First-principles data

| Crystal | Symmetry | System | Method | Remark | Result |
|---|---|---|---|---|---|
| Fe1 Nd3 O6 | Cmc2_1, no. 36 | temp. 600 K | r2SCAN+U | - | lattice thermal conductivity κ_L 2.4 W/m-K; isotope-pure lattice thermal conductivity (LTC) 2.4 W/m-K; κ_L at 100 nm grain size 1.9 W/m-K; lattice thermal diffusivity α_L 0.91 mm²/s; C_V per unit volume 2.61 MJ/(m³ K); specific-heat-weighted anharmonic phonon linewidth in percent of frequency 4.8 |
| Fe1 Na1 O2 | P4_12_12, no. 92 | temp. 300 K | r2SCAN+U | - | lattice thermal conductivity κ_L 3.9 W/m-K; isotope-pure lattice thermal conductivity (LTC) 3.9 W/m-K; κ_L at 100 nm grain size 2.8 W/m-K; lattice thermal diffusivity α_L 1.6 mm²/s; C_V per unit volume 2.38 MJ/(m³ K); specific-heat-weighted anharmonic phonon linewidth in percent of frequency 3.5 |
| InGeSe | R-3m | at 300 K | r2SCAN+rVV10 | - | lattice thermal conductivity κ_L 11 W/m-K; isotope-pure lattice thermal conductivity (LTC) 12 W/m-K; κ_L at 100 nm grain size 5.8 W/m-K; lattice thermal diffusivity α_L 8.0 mm²/s; C_V per unit volume 1.44 MJ/(m³ K); specific-heat-weighted anharmonic phonon linewidth in percent of frequency 0.59 |
| Ba1 Cr1 F1 Se2 | P2_1/m, no. 11 | temp. 600 K | DFT-r2SCAN | - | phonon thermal conductivity along the a axis 1.1 W/m-K; LTC along the b-axis 1.9 W/m-K; lattice part of the thermal conductivity along c 0.74 W/m-K |
| arsenopyrite-type FeSbS | - | temp. 300 K | DFT-r2SCAN | - | phonon thermal conductivity along the a axis 18 W/m-K; LTC along the b-axis 15 W/m-K; lattice part of the thermal conductivity along c 18 W/m-K |
| Se5 Ti1 | Cmcm, no. 63 | temp. 300 K | r2SCAN+rVV10 | metallic, and in good metals electrons carry most of the heat; the lattice part leaves out scattering by electrons, so may be too high | lattice thermal conductivity κ_L 3.8 W/m-K; isotope-pure lattice thermal conductivity (LTC) 3.8 W/m-K; κ_L at 100 nm grain size 2.9 W/m-K; lattice thermal diffusivity α_L 2.4 mm²/s; C_V per unit volume 1.60 MJ/(m³ K); specific-heat-weighted anharmonic phonon linewidth in percent of frequency 2.1 |
| Be1 S2 Zn1 | Cm, no. 8 | temp. 600 K | DFT-r2SCAN | - | lattice thermal conductivity κ_L 8.3 W/m-K; isotope-pure lattice thermal conductivity (LTC) 8.5 W/m-K; κ_L at 100 nm grain size 4.5 W/m-K; lattice thermal diffusivity α_L 3.6 mm²/s; C_V per unit volume 2.33 MJ/(m³ K); specific-heat-weighted anharmonic phonon linewidth in percent of frequency 1.8 |
| Fe5 O8 | C2/m, no. 12 | temp. 600 K | r2SCAN+U | - | phonon thermal conductivity along the a axis 2.7 W/m-K; LTC along the b-axis 3.7 W/m-K; lattice part of the thermal conductivity along c 3.7 W/m-K |
| La2 O4 Pd1 | P4/ncc, no. 130 | temp. 300 K | DFT-r2SCAN | - | lattice thermal conductivity κ_L 7.3 W/m-K; isotope-pure lattice thermal conductivity (LTC) 7.3 W/m-K; κ_L at 100 nm grain size 4.2 W/m-K; lattice thermal diffusivity α_L 3.4 mm²/s; C_V per unit volume 2.16 MJ/(m³ K); specific-heat-weighted anharmonic phonon linewidth in percent of frequency 1.4 |
| Ca2 Mn1 N3 | P-1, no. 2 | temp. 300 K | DFT-r2SCAN | - | phonon thermal conductivity along the a axis 2.9 W/m-K; LTC along the b-axis 4.6 W/m-K; lattice part of the thermal conductivity along c 4.9 W/m-K |
| Cu1 Ge1 La3 Se7 | P6_3, no. 173 | temp. 300 K | r2SCAN+rVV10 | - | phonon thermal conductivity along the a axis 1.6 W/m-K; LTC along the b-axis 1.6 W/m-K; lattice part of the thermal conductivity along c 2.0 W/m-K |
| Mn1 S1 Se1 | R3m, no. 160 | temp. 600 K | r2SCAN+rVV10 | - | phonon thermal conductivity along the a axis 17 W/m-K; LTC along the b-axis 17 W/m-K; lattice part of the thermal conductivity along c 1.1 W/m-K |
| Na1 S2 Tb1 | R-3m, no. 166 | temp. 300 K | DFT-r2SCAN | - | lattice thermal conductivity κ_L 4.1 W/m-K; isotope-pure lattice thermal conductivity (LTC) 4.1 W/m-K; κ_L at 100 nm grain size 3.0 W/m-K; lattice thermal diffusivity α_L 2.4 mm²/s; C_V per unit volume 1.70 MJ/(m³ K); specific-heat-weighted anharmonic phonon linewidth in percent of frequency 2.1 |
| Ba1 Cu7 K3 S6 | C2/m, no. 12 | temp. 300 K | DFT-r2SCAN | - | phonon thermal conductivity along the a axis 1.2 W/m-K; LTC along the b-axis 1.1 W/m-K; lattice part of the thermal conductivity along c 0.90 W/m-K |
| S4 Se1 Zn5 | P3m1, no. 156 | temp. 600 K | DFT-r2SCAN | - | phonon thermal conductivity along the a axis 9.0 W/m-K; LTC along the b-axis 9.0 W/m-K; lattice part of the thermal conductivity along c 6.7 W/m-K |
| Cl3 La3 O6 U1 | P6_3/m, no. 176 | temp. 600 K | DFT-r2SCAN | - | lattice thermal conductivity κ_L 1.1 W/m-K; isotope-pure lattice thermal conductivity (LTC) 1.1 W/m-K; κ_L at 100 nm grain size 1.0 W/m-K; lattice thermal diffusivity α_L 0.46 mm²/s; C_V per unit volume 2.32 MJ/(m³ K); specific-heat-weighted anharmonic phonon linewidth in percent of frequency 6.5 |